{"formula": "Li2BeGeS4", "sg": "I-4", "xc": "r2SCAN meta-GGA", "band gap pressure coefficient [meV/GPa]": -15.7, "theoretical change in band gap per unit volumetric strain [eV]": 0.81, "K [GPa]": 51.6}
{"formula": "O3SnTi", "sg": "P21/m", "xc": "r²SCAN+rVV10", "in-plane effective electron mass m*e,∥ [m_e]": 2.5, "electron DOS mass mde [m_e]": 4.9, "CB effective density of states at 300 K [cm^-3]": 2.7e+20, "energy separation to the next conduction band [eV]": 0.24, "effective mass of holes [m_e]": 1.2, "effective hole mass in the layer plane [m_e]": 1.0}
{"formula": "Bi6TeO12", "sg": "R-3", "xc": "HSE06 hybrid DFT", "theoretical Eg [eV]": 3.59}
{"formula": "CeNa2S3", "sg": "C2/m", "xc": "r2SCAN meta-GGA", "mean net atomic charge of Na from Bader analysis [e]": 0.87, "mean net atomic charge of Ce from Bader analysis [e]": 1.97, "mean net atomic charge of S from Bader analysis [e]": -1.23}